First-principles data

With PBEsol, we obtain for a (10-10)-oriented slab of VAl5 (thickness ≈ 13 Å, indexed as {11-20} in the underlying hexagonal cell) a density of states within about 0.2 eV of the Fermi level of 0.514 states/eV per atom, a spin polarisation near the Fermi level of -9.22 % and a largest spin moment on one atom of 2.074 μB.
With LDA, we obtain for a sheet of PtSe2 an ionization potential of 5.90 eV.
Calculations on a (010)-oriented slab of ordered Sr0.5Ca0.5Ga (film thickness ~8 Å, plane indexed on the ordered lattice, Mg replacing the outermost Ca atoms) with vdW-DF-C09 yield a work function of 2.55 eV.
With HSE06, we obtain for K2PdSe2 [Immm] a calculated widest gap near the Fermi level of 1.681 eV and a calculated gap between filled and empty levels of 1.681 eV.